Crystal; Symmetry; System; Theory; Remark; net magnetization [μB/atom]; expt.
Cu2Sb-type AlGeMn; P4/nmm; (001) face, film thickness 17.5 Å; LDA; -; 0.63; -
Co₂Fe₃Ni; P4/mmm; (110) face, film thickness 8.1 Å; GGA-PBE; -; 2.09; -
Fe; -; (111)-oriented film, ~8 Å thick, outermost Fe replaced by Ru; WC; -; 0.03; -
MnNiTe₂; P3̄m1; (101̄0) face, film thickness 3.5 Å; GGA-PBE; -; 0.99; -
CoLiO₂; P4/mmm; (110) face, film thickness 6.3 Å; GGA-PBE; -; 0.61; -
Co2Cu; I4/mmm; (100) surface, 6.4 Å film; PW91; -; 1.15; -
BiFeO₆PbZr; Imm2; -; GGA-PBEsol; -; 0.50; -
CaCo₂P₂; I4/mmm; (100) face, film thickness 5.7 Å; r²SCAN; -; 0.00; -
NiO; -; (001)-oriented film, ~8 Å thick, outermost Ni replaced by Mg; GGA-PBE; -; 0.48; -
L12 FePd₃; -; -; LDA (VWN); -; 1.08; saturation moment per atom = 1.09 μB (Cu3Au type, 0 K, ordered state)
Br₂CrGaS₂; Pmm2; freestanding sheet, 1-layer-thick film; LDA; -; 0.50; -
ThCr2Si2-type LaCo2P2; I4/mmm; (101) surface, 7.1 Å film; GGA-PBE; -; 0.00; -
Fe3CoIr3In; Pmmm; -; r²SCAN; -; 1.72; -
AgIr; P4/mmm; -; r²SCAN; doubtful; 0.48; -
ClOV; Pmmn; freestanding sheet, number of layers: 2; PBE+D3(BJ); -; 0.67; -
Cr₃Se₄; C2/m; -; GGA-PBEsol; -; 1.36; -
FeNiI4; P21/m; -; r²SCAN; -; 1.00; -
CoCu; -; (112̄0)-oriented film, ~7 Å thick, outermost Co replaced by Ru; GGA-PBEsol; -; 0.84; -
Ni; -; (001) film, about 9 Å thick, with Fe for the outermost Ni; GGA-PBEsol; -; 1.45; -
CoFe; R3̄m; -; GGA-PBE; -; 2.03; CoFe (phase not stated): saturation moment per atom = 2.4 μB (293 K)
Co₃Fe; P6̄m2; (112̄0) face, film thickness 6.1 Å; GGA-PBEsol; -; 1.96; -
AlTi; -; (110)-oriented film, film thickness ~8 Å, {100}-oriented with respect to the parent cubic axes, Ga in place of the outermost Al; GGA-PBE; -; 0.12; -
B₄Fe₃Os; Pm; -; MS2; -; 0.64; -
VNbO4; I-4m2; (100) surface, 3.9 Å film; GGA-PBE; -; 0.30; -
tetragonal BFe₂; -; (101) face, film thickness 6.4 Å; GGA-PBEsol; -; 1.38; -
CrCuSe₂; R3m; -; GGA-PBE; -; 0.75; -
Cr2AsPS8; -; sheet; LAK; -; 0.50; -
Co; Fm-3m; -; GGA-PBE; -; 1.61; saturation moment per atom = 1.7 μB (fcc, bulk phase value)
FePdPt; P1; -; r²SCAN; -; 1.33; -
L11 CuNi; -; (101̄0) face, film thickness 3.6 Å; GGA-PBEsol; -; 0.26; -
AlCoInMn; Imma; -; LDA; -; 0.64; -
CdCoO₆Sn₂; R3; -; revTPSS; -; 0.30; -